First-principles data

Ge$_3$SeTe$_2$ (P3m1), (11$\bar{2}$0) surface plane, 10.2 Å slab by r2SCAN => surface energy 0.3 J/m²
D019 MoCo$_3$ (P6$_3$/mmc) by PBEsol => lattice constant a 5.040 Å, lattice constant c 4.029 Å; vs experiment: a = 5.13 Å (Ni3Sn type)
cubic palladium diselenide, substitutional molybdenum on the palladium site (MoPd), site fraction 1/8 by HSE06 => substitution energy -0.1 eV
SrLaAuGe (strontium lanthanum gold germanide) (F$\bar{4}$3m) by r2SCAN+SOC => density of states within about 0.4 eV of the Fermi level 0.293 states/eV per atom
RhCoNiAl3 (P4mm) by BEEF-vdW => magnetic moment 0.1 μB per atom
In$_3$Al$_2$As$_4$Sb (Imm2) by PBEsol => computed smallest direct gap 0.177 eV
lead(II) telluride (P6$_3$/mmc), (11$\bar{2}$0) surface plane, 11.2 Å slab by HSE06 => electron affinity 4.3 eV; vs experiment: PbTe (cubic, Fm-3m): electron affinity = 4.6 eV (298 K)
intermetallic LaIrSn$_3$ (I4mm) by HSE06 => computed band gap 0.0 eV
Ag2HfCl6 (P-31m) by rVV10 => formation energy -1.4 eV per atom
intermetallic SrMg$_6$La$_5$ (Immm), (0 0 1) surface plane, 8.4 Å slab by r2SCAN+SOC (remark: doubtful) => density of states within about 0.2 eV of the Fermi level 1.348 states/eV per atom
Rb5H3Cl2 (C2/m), (100) surface, 6.2 Å film by r2SCAN+D3(BJ)-ATM+SOC => computed smallest direct gap 3.107 eV
intermetallic Au$_2$AgZn (P4/mmm) by WC (remark: doubtful: it includes the strain energy of another functional's geometry) => formation energy -0.2 eV per atom
intermetallic Mg$_4$ZnIn$_5$ (P4/mmm) by HSE06 => density of states within about 0.2 eV of the Fermi level 0.318 states/eV per atom
intermetallic AuCu$_2$Zn (I4/mmm) by HSE06 => density of states within about 0.2 eV of the Fermi level 0.227 states/eV per atom, mean Fermi velocity 14.71 10⁵ m/s
Pt2Au (I4/mmm), (110) surface, 9.9 Å film by PBEsol => computed band gap 0.0 eV
Sr$_3$CoIrO$_6$ (strontium cobalt iridium oxide) (R$\bar{3}$c), neutral strontium-on-cobalt antisite (SrCo), relative to the pure elements, supercell of 44 atoms by r2SCAN (remark: doubtful: the run may have ended in a false, metastable or unconverged electronic or spin state) => formation energy -3.0 eV
D022 NbPd$_3$, substitutional lithium on the palladium site (LiPd) (site 1 of 2), 3.7% Li substitution by HSE06 => density of states within about 0.4 eV of the Fermi level 0.362 states/eV per atom
intermetallic TiMn$_2$Ga$_3$ (Cmmm), (1 0 0) surface plane, 5.7 Å slab by PBEsol+DMFT => largest lasting moment of a d shell in the paramagnet 3.181 μB, largest instantaneous moment of a d shell 3.409 μB
SrAl$_2$Te$_4$ (strontium aluminum telluride) (I422), (1 0 0) surface plane, 8.2 Å slab by PBEsol => electron affinity 3.6 eV
CaPt$_2$GeSi (P4/nmm) by PBEsol => bulk modulus 129 GPa
InGa$_4$Al$_3$N$_8$ (indium gallium aluminum nitride) (Cm), substitutional magnesium on the aluminum site (MgAl) (site 3 of 3), site fraction 1/9 by DD-r2SCANH (remark: doubtful) => net spin moment of the cell 0.250 μB, largest spin moment on one atom 0.097 μB
intermetallic Ta$_3$Au (P4/mmm), neutral tantalum-on-gold antisite (TaAu), 32-atom supercell, Ta-rich conditions by OFR2 (remark: doubtful: it includes the strain energy of another functional's geometry) => formation energy -0.1 eV
intermetallic WCr (Pm$\bar{3}$m), (1 1 0) surface plane, 4.2 Å slab by LDA (remark: doubtful: it includes the strain energy of another functional's geometry) => surface energy 3.4 J/m²
Ta3NbMo2 (P4/mmm), neutral Mo vacancy, 24-atom cell by r2SCAN => density of states within about 0.4 eV of the Fermi level 0.970 states/eV per atom
niobium subcarbide (P$\bar{3}$m1), substitutional zirconium on the niobium site (ZrNb), site fraction 1/18 by MS-PBEl (remark: doubtful: it includes the strain energy of another functional's geometry) => substitution energy 0.0 eV
intermetallic LaY$_4$Au$_5$ (P4/mmm), (1 1 0) surface plane, 7.5 Å slab by PET-OMat-S (machine-learned potential) => surface energy 0.8 J/m²
CdZnGe$_2$As$_4$ (I$\bar{4}$) by PBEsol => density 5.444 g/cm³, mean distance to the nearest neighbour 2.467 Å, lattice constant a 5.801 Å, lattice constant c 11.29 Å, mean distance from Ge to its 4 nearest neighbours 2.451 Å
Au$_6$GeBi$_2$ (P$\bar{3}$), substitutional manganese on the bismuth site (MnBi), site fraction 1/6 by WC => density of states within about 0.4 eV of the Fermi level 0.346 states/eV per atom, spin polarisation near the Fermi level -3.40 %, net spin moment of the cell 4.415 μB, largest spin moment on one atom 4.337 μB
NbMoGe$_4$ (niobium molybdenum germanide) (C2/m), substitutional chromium on the molybdenum site (CrMo), site fraction 1/6 by PET-OMat-S (machine-learned potential) => substitution energy 0.8 eV
Mo$_3$Ga$_2$B$_2$ (molybdenum gallium boride) (Immm) by r2SCAN (remark: doubtful: the cell and its end members may not have kept one structure) => energy of mixing from Mo3B4 and Mo3Ga4 in the Immm structure 288.9 meV/atom
GeO, F substituting for O in a sheet, 1 in 16 by r2SCAN (remark: doubtful) => work function 4.5 eV
ZnCd$_3$Hg$_2$S$_6$ (zinc cadmium mercury sulfide) (P1) by HSE06 => volume 25 Å³ per atom